{"compound": "a-In–Ga–Zn–O with cation ratio In:Ga:Zn = 1:3:6", "system": "O atom (neighbours Ga at 1.85 Å (which has 4 O), Zn at 2.01 Å (4 O), Zn at 2.04 Å (3 O), Zn at 2.29 Å (4 O); 3.11 Å from the defect) at an O vacancy (charge 0; the missing O was bonded to 1 In and 2 Zn; nearest metals Zn at 1.6 Å, Zn at 1.7 Å, In at 1.9 Å, Zn at 3.0 Å and Zn at 3.0 Å), broadened by 1 eV, energy scale aligned to the experimental peak of ZnO", "method": "LAK with a full core hole on r2SCAN geometries", "remark": "such values missed their lab check; a learned potential made the glass", "O K-edge absorption onset at a cross section of 0.25 Mb [eV]": 531.93, "E_centroid (O K-edge XAS, 528–548 eV) [eV]": 538.53, "photon energy of the 1st of 3 absorption maxima at the oxygen K edge [eV]": 534.4, "hν at the 2nd of 3 O K-edge absorption maxima [eV]": 536.2, "O K-edge absorption peak energy (3rd of 3 peaks) [eV]": 544.1}
{"compound": "amorphous form of InGaZnO4", "system": "O atom (neighbours Zn at 1.91 Å (which has 4 O), Zn at 1.96 Å (5 O), Zn at 1.99 Å (5 O), Zn at 2.07 Å (4 O)), undefected host, quenched structure no. 6, broadening width 1 eV, energies corrected to reproduce the experimental peak in ZnO", "method": "LAK with a full core hole on r2SCAN geometries", "remark": "such values missed their lab check; a learned potential made the glass", "O K-edge absorption onset at a cross section of 0.25 Mb [eV]": 531.89, "E_centroid (O K-edge XAS, 528–548 eV) [eV]": 538.63, "photon energy of the 1st of 3 absorption maxima at the oxygen K edge [eV]": 535.1, "hν at the 2nd of 3 O K-edge absorption maxima [eV]": 540.2, "O K-edge absorption peak energy (3rd of 3 peaks) [eV]": 542.3}
{"compound": "a-In–Ga–Zn–O with cation ratio In:Ga:Zn = 5:1:6", "system": "O atom (neighbours In at 2.10 Å (which has 4 O), Zn at 2.14 Å (5 O), In at 2.16 Å (5 O), Zn at 2.24 Å (5 O)), undefected host, quenched structure no. 2, broadening width 1 eV, energies corrected to reproduce the experimental peak in ZnO", "method": "r2SCAN with a full core hole", "remark": "such values missed their lab check; a learned potential made the glass", "O K-edge absorption onset at a cross section of 0.25 Mb [eV]": 531.25, "E_centroid (O K-edge XAS, 528–548 eV) [eV]": 537.94, "photon energy of the 1st of 2 absorption maxima at the oxygen K edge [eV]": 533.7, "hν at the 2nd of 2 O K-edge absorption maxima [eV]": 537.6}
{"compound": "amorphous In-Ga-Zn oxide (In:Ga:Zn = 2:1:1)", "system": "O atom (neighbours Ga at 1.88 Å (which has 4 O), Zn at 1.94 Å (4 O), Zn at 2.03 Å (4 O), Ga at 2.23 Å (5 O)), defect-free, quenched sample 1, 1 eV broadening, energy scale calibrated to ZnO's measured peak", "method": "LAK with a full core hole on r2SCAN geometries", "remark": "such values missed their lab check; a learned potential made the glass", "O K-edge absorption onset at a cross section of 0.25 Mb [eV]": 532.48, "E_centroid (O K-edge XAS, 528–548 eV) [eV]": 538.25, "photon energy of the 1st of 2 absorption maxima at the oxygen K edge [eV]": 534.7, "hν at the 2nd of 2 O K-edge absorption maxima [eV]": 537.1}
{"compound": "a-In–Ga–Zn–O with cation ratio In:Ga:Zn = 4:1:1", "system": "O atom (neighbours In at 2.02 Å (which has 4 O), In at 2.06 Å (5 O), In at 2.23 Å (6 O)), undefected host, quenched structure no. 1, broadening width 1 eV, energies corrected to reproduce the experimental peak in ZnO", "method": "LAK with a full core hole on r2SCAN geometries", "remark": "such values missed their lab check; a learned potential made the glass", "O K-edge absorption onset at a cross section of 0.25 Mb [eV]": 530.87, "E_centroid (O K-edge XAS, 528–548 eV) [eV]": 538.04, "photon energy of the 1st of 4 absorption maxima at the oxygen K edge [eV]": 533.1, "hν at the 2nd of 4 O K-edge absorption maxima [eV]": 534.5, "O K-edge absorption peak energy (3rd of 4 peaks) [eV]": 536.6, "energy of the 4th of 4 peaks in the oxygen K-edge X-ray absorption spectrum [eV]": 543.5}
{"compound": "a-In–Ga–Zn–O with cation ratio In:Ga:Zn = 10:1:1", "system": "O atom (neighbours Zn at 1.98 Å (which has 5 O), In at 2.19 Å (5 O), In at 2.24 Å (6 O), In at 2.37 Å (6 O); 2.38 Å from the defect) at an O vacancy (charge +2; the missing O was bonded to 2 In and 1 Zn; nearest metals In at 2.1 Å, Zn at 2.2 Å, In at 2.6 Å, In at 3.3 Å and In at 3.4 Å), broadened by 1 eV, energy scale aligned to the experimental peak of ZnO", "method": "r2SCAN with a full core hole", "remark": "such values missed their lab check; a learned potential made the glass", "O K-edge absorption onset at a cross section of 0.25 Mb [eV]": 531.13, "E_centroid (O K-edge XAS, 528–548 eV) [eV]": 537.93, "photon energy of the 1st of 3 absorption maxima at the oxygen K edge [eV]": 533.7, "hν at the 2nd of 3 O K-edge absorption maxima [eV]": 537.0, "O K-edge absorption peak energy (3rd of 3 peaks) [eV]": 541.1}
{"compound": "a-In–Ga–Zn–O with cation ratio In:Ga:Zn = 2:1:2", "system": "O atom (neighbours Ga at 1.85 Å (which has 4 O), Ga at 1.93 Å (5 O), In at 2.23 Å (5 O); 2.57 Å from the defect) at an O vacancy (charge 0; the missing O was bonded to 1 In, 1 Ga and 1 Zn; nearest metals Zn at 1.7 Å, In at 1.8 Å, Ga at 2.4 Å, Zn at 2.9 Å and In at 3.2 Å), broadened by 1 eV, energy scale aligned to the experimental peak of ZnO", "method": "r2SCAN with half a core hole", "remark": "such values missed their lab check; a learned potential made the glass", "O K-edge absorption onset at a cross section of 0.25 Mb [eV]": 531.86, "E_centroid (O K-edge XAS, 528–548 eV) [eV]": 539.00, "photon energy of the 1st of 4 absorption maxima at the oxygen K edge [eV]": 534.5, "hν at the 2nd of 4 O K-edge absorption maxima [eV]": 538.2, "O K-edge absorption peak energy (3rd of 4 peaks) [eV]": 541.3, "energy of the 4th of 4 peaks in the oxygen K-edge X-ray absorption spectrum [eV]": 543.5}
{"compound": "amorphous form of In2O3", "system": "O atom (neighbours In at 2.10 Å (which has 6 O), In at 2.19 Å (6 O), In at 2.19 Å (6 O)), undefected host, quenched structure no. 4, broadening width 1 eV, energies corrected to reproduce the experimental peak in ZnO", "method": "LAK with a full core hole on r2SCAN geometries", "remark": "such values missed their lab check; a learned potential made the glass", "O K-edge absorption onset at a cross section of 0.25 Mb [eV]": 531.07, "E_centroid (O K-edge XAS, 528–548 eV) [eV]": 538.33, "photon energy of the 1st of 5 absorption maxima at the oxygen K edge [eV]": 532.9, "hν at the 2nd of 5 O K-edge absorption maxima [eV]": 535.1, "O K-edge absorption peak energy (3rd of 5 peaks) [eV]": 538.8, "energy of the 4th of 5 peaks in the oxygen K-edge X-ray absorption spectrum [eV]": 543.9}
{"compound": "a-In–Ga–Zn–O with cation ratio In:Ga:Zn = 5:1:3", "system": "O atom (of those within 4 Å) whose 1s level changes most at an O vacancy (charge +2)", "method": "r2SCAN with a full core hole", "remark": "such values missed their lab check; a learned potential made the glass; some sites aren't minima in HSE06; some sites include a lasting rearrangement of the glass", "⟨E_onset⟩ of the O K edge (mean of 16 sites, σ_abs = 0.25 Mb, broadening 1 eV, aligned to exp. ZnO peak) [eV]": 531.55, "lower end of the range of oxygen K-edge onsets across 16 sites (defined at 0.25 Mb, 1 eV spectral broadening, energy axis calibrated with the measured ZnO peak) [eV]": 530.99, "maximum O K-edge absorption onset over 16 sites (cross-section threshold 0.25 Mb, 1 eV broadening, calibrated to the measured ZnO peak) [eV]": 532.24, "1σ width of the distribution of O K-edge absorption onset energies over 16 sites [eV]": 0.40, "⟨E_onset⟩ of O K-edge XAS over the 3 sites bound to 2 In and 2 Zn (σ = 0.25 Mb, 1 eV smearing, energy scale set by the measured ZnO peak) [eV]": 531.08, "⟨E_onset⟩ of O K-edge XAS over the 4 sites bound to 3 In and 1 Zn (σ = 0.25 Mb, 1 eV smearing, energy scale set by the measured ZnO peak) [eV]": 531.62}
{"compound": "a-In–Ga–Zn–O with cation ratio In:Ga:Zn = 1:3:2", "system": "O atom (neighbours Ga at 1.87 Å (which has 4 O), Ga at 1.91 Å (4 O), Zn at 2.04 Å (4 O)), undefected host, quenched structure no. 2, broadening width 1 eV, energies corrected to reproduce the experimental peak in ZnO", "method": "r2SCAN with half a core hole", "remark": "such values missed their lab check; a learned potential made the glass", "O K-edge absorption onset at a cross section of 0.25 Mb [eV]": 532.61, "E_centroid (O K-edge XAS, 528–548 eV) [eV]": 538.73, "photon energy of the 1st of 3 absorption maxima at the oxygen K edge [eV]": 535.1, "hν at the 2nd of 3 O K-edge absorption maxima [eV]": 538.3, "O K-edge absorption peak energy (3rd of 3 peaks) [eV]": 543.2}
{"compound": "amorphous In-Ga oxide (In:Ga = 3:1)", "system": "O atom (neighbours Ga at 1.83 Å (which has 4 O), Ga at 1.87 Å (4 O), In at 2.27 Å (6 O); 2.13 Å from the defect) at an O vacancy (charge +2; the missing O was bonded to 1 In and 2 Ga; nearest metals Ga at 2.0 Å, Ga at 2.1 Å, In at 2.2 Å, Ga at 3.2 Å and In at 3.2 Å), 1 eV broadening, energy scale calibrated to ZnO's measured peak", "method": "r2SCAN with a full core hole", "remark": "such values missed their lab check; a learned potential made the glass", "O K-edge absorption onset at a cross section of 0.25 Mb [eV]": 532.07, "E_centroid (O K-edge XAS, 528–548 eV) [eV]": 538.49, "photon energy of the 1st of 2 absorption maxima at the oxygen K edge [eV]": 534.7, "hν at the 2nd of 2 O K-edge absorption maxima [eV]": 539.8}
{"compound": "a-In–Ga–Zn–O with cation ratio In:Ga:Zn = 4:2:3", "system": "O atom (neighbours Zn at 1.94 Å (which has 4 O), In at 2.09 Å (6 O), In at 2.15 Å (6 O), Zn at 2.17 Å (5 O)), undefected host, quenched structure no. 2, broadening width 1 eV, energies corrected to reproduce the experimental peak in ZnO", "method": "r2SCAN with a full core hole", "remark": "such values missed their lab check; a learned potential made the glass", "O K-edge absorption onset at a cross section of 0.25 Mb [eV]": 531.69, "E_centroid (O K-edge XAS, 528–548 eV) [eV]": 538.42, "photon energy of the 1st of 3 absorption maxima at the oxygen K edge [eV]": 533.8, "hν at the 2nd of 3 O K-edge absorption maxima [eV]": 538.3, "O K-edge absorption peak energy (3rd of 3 peaks) [eV]": 540.4}
{"compound": "a-In–Ga–Zn–O with cation ratio In:Ga:Zn = 1:1:2", "system": "O atom (of a hydroxyl; neighbours Zn at 2.03 Å (which has 4 O), Zn at 2.07 Å (4 O), In at 2.27 Å (6 O); H at 0.988 Å; 0.99 Å from the defect) at interstitial H (charge +1; as a hydroxyl; nearest metals Zn at 2.2 Å, Zn at 2.5 Å, Zn at 2.5 Å, In at 2.7 Å and Zn at 3.1 Å), broadened by 1 eV, energy scale aligned to the experimental peak of ZnO", "method": "r2SCAN with half a core hole", "remark": "such values missed their lab check; a learned potential made the glass", "O K-edge absorption onset at a cross section of 0.25 Mb [eV]": 533.97, "E_centroid (O K-edge XAS, 528–548 eV) [eV]": 539.80, "O K-edge absorption peak energy (single peak) [eV]": 539.4}
{"compound": "amorphous indium zinc oxide with an atomic In:Zn ratio of 1:1", "system": "O atom (neighbours Zn at 1.98 Å (which has 5 O), Zn at 2.05 Å (4 O), In at 2.08 Å (6 O), In at 2.11 Å (5 O)), undefected host, quenched structure no. 2, broadening width 1 eV, energies corrected to reproduce the experimental peak in ZnO", "method": "r2SCAN with half a core hole", "remark": "such values missed their lab check; a learned potential made the glass", "O K-edge absorption onset at a cross section of 0.25 Mb [eV]": 531.95, "E_centroid (O K-edge XAS, 528–548 eV) [eV]": 538.87, "photon energy of the 1st of 3 absorption maxima at the oxygen K edge [eV]": 533.5, "hν at the 2nd of 3 O K-edge absorption maxima [eV]": 535.0, "O K-edge absorption peak energy (3rd of 3 peaks) [eV]": 538.6}
{"compound": "amorphous indium gallium oxide with an atomic In:Ga ratio of 1:1", "system": "O atom (neighbours Ga at 1.88 Å (which has 5 O), Ga at 1.89 Å (4 O), In at 2.17 Å (5 O)), undefected host, quenched structure no. 1, broadening width 1 eV, energies corrected to reproduce the experimental peak in ZnO", "method": "r2SCAN with half a core hole", "remark": "such values missed their lab check; a learned potential made the glass", "O K-edge absorption onset at a cross section of 0.25 Mb [eV]": 532.13, "E_centroid (O K-edge XAS, 528–548 eV) [eV]": 539.22, "photon energy of the 1st of 5 absorption maxima at the oxygen K edge [eV]": 535.1, "hν at the 2nd of 5 O K-edge absorption maxima [eV]": 538.2, "O K-edge absorption peak energy (3rd of 5 peaks) [eV]": 539.9, "energy of the 4th of 5 peaks in the oxygen K-edge X-ray absorption spectrum [eV]": 544.2}
{"compound": "amorphous In-Ga-Zn oxide (In:Ga:Zn = 3:1:1)", "system": "O atom (of those within 4 Å) whose 1s level changes most at an O vacancy (charge 0)", "method": "LAK with a full core hole on r2SCAN geometries", "remark": "such values missed their lab check; a learned potential made the glass; some sites may ionize in a larger cell; some sites include a lasting rearrangement of the glass", "⟨E_onset⟩ of the O K edge (mean of 16 sites, σ_abs = 0.25 Mb, broadening 1 eV, aligned to exp. ZnO peak) [eV]": 531.69, "lower end of the range of oxygen K-edge onsets across 16 sites (defined at 0.25 Mb, 1 eV spectral broadening, energy axis calibrated with the measured ZnO peak) [eV]": 530.08, "maximum O K-edge absorption onset over 16 sites (cross-section threshold 0.25 Mb, 1 eV broadening, calibrated to the measured ZnO peak) [eV]": 532.51, "1σ width of the distribution of O K-edge absorption onset energies over 16 sites [eV]": 0.62, "site-averaged O K-edge XANES onset energy (3 sites with 3 In nearest neighbors, 0.25 Mb cross-section criterion, 1 eV broadening, energy scale aligned with the measured ZnO peak) [eV]": 530.69, "⟨E_onset⟩ of O K-edge XAS over the 3 sites bound to 3 In and 1 Ga (σ = 0.25 Mb, 1 eV smearing, energy scale set by the measured ZnO peak) [eV]": 531.76}